Crystal & Space group & Functional & Remark & Enthalpy of formation [eV atom⁻¹] \\
\hline
CrNi3 & P63/mmc & r2SCAN meta-GGA & not the ground state & 0.05 \\
orthorhombic CrTiH$_{5}$ & Immm & r2SCAN meta-GGA & - & 0.07 \\
tetragonal MgIn$_{2}$Se$_{4}$ & P$\bar{4}$2m & r2SCAN meta-GGA & - & -0.92 \\
CoFe7 & Fm-3m & SevenNet-0 (machine-learned potential) & - & -0.07 \\
Sr2LuSbO6 & C2/m & revTPSS & doubtful: it includes the strain energy of another functional's geometry & -2.79 \\
tetragonal BaRhIrSi$_{2}$ & I$\bar{4}$m2 & SCAN & doubtful: it includes the strain energy of another functional's geometry & -0.93 \\
Au2CuIn & P4/mmm & r²SCAN-L & doubtful: it includes the strain energy of another functional's geometry & -0.06 \\
rhombohedral Ta$_{2}$W$_{3}$Mo$_{2}$ & R$\bar{3}$m & DFT-LDA & - & -0.13 \\
monoclinic Hf$_{2}$PdSi$_{2}$ & C2/m & MACE-MPA-0 (machine-learned potential) & - & -0.87 \\
orthorhombic Nb$_{3}$W & Immm & RPA@r²SCAN & - & -0.02 \\
Ti5Ru4Al & P4/mmm & BLYP & doubtful: it includes the strain energy of another functional's geometry & -0.64 \\
rhombohedral Ca$_{4}$MgSe$_{5}$ & R$\bar{3}$m & MACE-MPA-0 (machine-learned potential) & - & -1.87 \\